DFT results

* triclinic Hg4SSe2Te in P1: vdW-DF2 theoretical gap between filled and empty levels 0.000 eV